Calculated properties

formula, space group, functional, result
La2Co2SnSi, P4mm, r²SCAN, ⟨V_Bader⟩(La) 25.2 Å^3; ⟨V_Bader⟩(Co) 15.2 Å^3; ⟨V_Bader⟩(Sn) 29.4 Å^3; ⟨V_Bader⟩(Si) 24.6 Å^3
RbTl2MgF5, "Immm, no. 71", r²SCAN, ⟨V_Bader⟩(Rb) 25.5 Å^3; ⟨V_Bader⟩(Tl) 28.9 Å^3; ⟨V_Bader⟩(Mg) 4.4 Å^3; ⟨V_Bader⟩(F) 14.7 Å^3
orthorhombic copper germanium selenide, -, r²SCAN, ⟨V_Bader⟩(Cu) 15.0 Å^3; ⟨V_Bader⟩(Ge) 17.2 Å^3; ⟨V_Bader⟩(Se) 27.4 Å^3
ZrPtIn2, "Cmcm, no. 63", r²SCAN, ⟨V_Bader⟩(Zr) 16.8 Å^3; ⟨V_Bader⟩(Pt) 24.6 Å^3; ⟨V_Bader⟩(In) 20.1 Å^3